First-principles data

r2SCAN+rVV10 predicts that SrAtF (P4/nmm) has a net magnetic moment μ of 0.00 Bohr magnetons per atom.

r2SCAN predicts that Cu2LiBr3 (Imm2, No. 44) has a net magnetic moment μ of 0.00 Bohr magnetons per atom.

r2SCAN gives Mg3Sc (Pm-3n, No. 223) a net magnetic moment μ of 0.00 Bohr magnetons per atom.

r2SCAN+rVV10 predicts that SnCsF3 (R3m, No. 160) has a net magnetic moment μ of 0.00 Bohr magnetons per atom.

r2SCAN+rVV10 gives NbNaN2 (Pna21, No. 33) a net magnetic moment μ of 0.00 Bohr magnetons per atom.

r2SCAN+rVV10 gives InTlPo (P3m1, No. 156) a net magnetic moment μ of 0.00 Bohr magnetons per atom.

HSE06 predicts that NbBa2TlO6 (Fm-3m, No. 225) has a net magnetic moment μ of 0.00 Bohr magnetons per atom.

PBE gives NaCu4S3 (Cmcm) a net magnetic moment μ of 0.00 Bohr magnetons per atom.

r2SCAN+rVV10 predicts that Be10P2Se7 (P42/nmc, No. 137) has a net magnetic moment μ of 0.00 Bohr magnetons per atom.

r2SCAN+rVV10 gives BiSnZn2Ba (P4/nmm, No. 129) a net magnetic moment μ of 0.00 Bohr magnetons per atom.

vdW-DF3-opt2 gives TaAgS3 (Cmcm, No. 63) a net magnetic moment μ of 0.00 Bohr magnetons per atom.

PBEsol predicts that Zr2BCl (P63/mmc, No. 194) has a net magnetic moment μ of 0.00 Bohr magnetons per atom.

r2SCAN predicts that Rb2Li2HfSe4 (C2/m) has a net magnetic moment μ of 0.00 Bohr magnetons per atom.

r2SCAN+rVV10 gives Tl2TeS3 (Pnma, No. 62) a net magnetic moment μ of 0.00 Bohr magnetons per atom.

r2SCAN gives SnCdF6 (R-3, No. 148) a net magnetic moment μ of 0.00 Bohr magnetons per atom.

r2SCAN gives Cd2Mg2KAs3 (P-4m2, No. 115) a net magnetic moment μ of 0.00 Bohr magnetons per atom.

r2SCAN+rVV10 predicts that CsAsO2 (Pbcm) has a net magnetic moment μ of 0.00 Bohr magnetons per atom.

r2SCAN predicts that Al2BaS4 (Fddd, No. 70) has a net magnetic moment μ of 0.00 Bohr magnetons per atom.

r2SCAN gives HBO2 (Cc, No. 9) a net magnetic moment μ of 0.00 Bohr magnetons per atom.

r2SCAN gives SrLi2OBr2 (Cmc21, No. 36) a net magnetic moment μ of 0.00 Bohr magnetons per atom.

r2SCAN gives Al2Lu3F15 (P-1, No. 2) a net magnetic moment μ of 0.00 Bohr magnetons per atom.

r2SCAN+rVV10 gives Au3Rb4H (Im-3m, No. 229) a net magnetic moment μ of 0.00 Bohr magnetons per atom.

r2SCAN+U gives fluorite-type CoF2 a net magnetic moment μ of 0.00 Bohr magnetons per atom.

r2SCAN+rVV10 predicts that Ge7SiAs8Se8 (Fdd2, No. 43) has a net magnetic moment μ of 0.00 Bohr magnetons per atom.